First-principles data

tetragonal InBN2 [P-4m2, #115], +0.75% (110) biaxial strain by r²SCAN+rVV10 => E_strain 1.223 meV/atom, avg. in-plane stress (+ = tension) 2.718 GPa
SnSe2O6 [P21/c], +2.4% biaxial strain in the (100) plane, other dimensions held by SevenNet-l3i5 (machine-learned potential) => E_strain 4.819 meV/atom, avg. in-plane stress (+ = tension) 1.930 GPa
orthorhombic scandium niobate (ScNbO4) [Cmc21, #36], +0.8% (001) biaxial strain by AM05 => E_strain 1.452 meV/atom, avg. in-plane stress (+ = tension) 2.264 GPa
monoclinic Zn2HgSe2Te [Cm, #8], strained +0.75% in shear between [100] and [010] by Stillinger-Weber (force field) => E_strain 0.119 meV/atom, shear stress σ_s 0.176 GPa
trigonal Hf2SnSe6 [P-3m1, #164], +1% (0001) biaxial strain by r²SCAN+D3(BJ) => E_strain 2.260 meV/atom, avg. in-plane stress (+ = tension) 1.386 GPa
tetragonal BeCdSi2As4 [I-4, #82], -2.25% uniaxial deformation along [001], cell otherwise fixed by PBEsol => E_strain 3.823 meV/atom, uniaxial stress (+ tensile, − compressive) -2.596 GPa
trigonal Cd4Hg2STe5 [P3m1, #156], -2% (0001) biaxial strain by PET-OMAD-S (machine-learned potential) => E_strain 5.730 meV/atom, avg. in-plane stress (+ = tension) -1.436 GPa
Ag2HgCl2Br2 [C2], +2.25% shear strain between [001] and [010] by PBEsol => E_strain 0.224 meV/atom, shear stress σ_s 0.110 GPa
cubic CaSiO3 perovskite [Pm-3m], +2% uniaxial strain along [001], other dimensions held by PBEsol => E_strain 3.677 meV/atom, uniaxial stress (+ tensile, − compressive) 6.840 GPa
tetragonal lithium zinc phosphate (LiZnPO4) [I-4, #82], +1% [100] uniaxial strain by PBEsol => E_strain 0.211 meV/atom, uniaxial stress (+ tensile, − compressive) 0.579 GPa
tetragonal Zn2SSe [P-4m2, #115], +1.6% (001) biaxial strain by optB88-vdW => E_strain 2.294 meV/atom, avg. in-plane stress (+ = tension) 1.195 GPa
monoclinic MgBe2SeS2 [Cc, #9], -2.4% [001] uniaxial strain by CHGNet 0.3.0+D3(BJ) (machine-learned potential) => E_strain 1.997 meV/atom, uniaxial stress (+ tensile, − compressive) -1.474 GPa
trigonal Sr2CaO3 [P-3m1, #164], -0.5% (0001) biaxial strain by r²SCAN => E_strain 0.612 meV/atom, avg. in-plane stress (+ = tension) -1.016 GPa
rhombohedral Ba2SrH3O3Br3 [R3, #146], +2% [11-20] uniaxial strain by r²SCAN => E_strain 0.979 meV/atom, uniaxial stress (+ tensile, − compressive) 0.753 GPa
orthorhombic GeSiO4 [Cmmm, #65], -3% (001) biaxial strain by rigid-ion Morse (force field) => E_strain 26.54 meV/atom, avg. in-plane stress (+ = tension) -16.93 GPa
orthorhombic tridymite (silica) [C2221, #20], (100) in-plane biaxial strain of +2%, no out-of-plane cell relaxation by PET-OMAD-S+D3(BJ) (machine-learned potential) => E_strain 3.372 meV/atom, avg. in-plane stress (+ = tension) 1.849 GPa
orthorhombic YSeI [Pmmn, #59], -2% (001) biaxial strain by optB88-vdW => E_strain 7.369 meV/atom, avg. in-plane stress (+ = tension) -1.693 GPa
Si3Ge7 [R3m], -1% biaxial strain in the (0001) plane by PET-OMat-S (machine-learned potential) => E_strain 2.372 meV/atom, avg. in-plane stress (+ = tension) -1.693 GPa
trigonal In6As5N [P31m, #157], -0.5% (10-10) biaxial strain by GFN1-xTB (tight binding) => E_strain 0.290 meV/atom, avg. in-plane stress (+ = tension) -0.372 GPa
RbAg2RhF6 [R-3], -0.8% biaxial strain in the (11-20) plane by SevenNet-l3i5 (machine-learned potential) => E_strain 0.245 meV/atom, avg. in-plane stress (+ = tension) -0.303 GPa
rhombohedral Ga2Al5As2Sb5 [R3m, #160], +2.4% [0001] uniaxial strain by LDA => E_strain 4.929 meV/atom, uniaxial stress (+ tensile, − compressive) 2.475 GPa
trigonal Ga2SeS [P3m1, #156], +1% [1-100] uniaxial strain by rVV10 => E_strain 0.629 meV/atom, uniaxial stress (+ tensile, − compressive) 0.844 GPa
NiAs-type aluminum arsenide [P63/mmc, #194], -2.4% (0001) biaxial strain by r²SCAN-L (remark: doubtful) => E_strain 9.472 meV/atom
monoclinic K2LaYO4 [P2/m, #10], strained +2.25% in shear between [010] and [001] by r²SCAN => E_strain 0.912 meV/atom, shear stress σ_s 0.750 GPa